Calculated properties

Within rev-vdW-DF2, CC(C)CHCHCC* dissociation into CCHCHC(C)C* and C* on Ru(10$\bar{1}$5) is found to have a d(C–C) at the saddle point for the bond being cleaved of 2.01 Å, a ν$_{imag}$ of the transition state (magnitude, slab frozen) of 214 cm^-1, a q$_{ads}$(TS), net Bader charge of -1.69 e and a zero-point energy contribution to the forward activation barrier of -0.02 eV.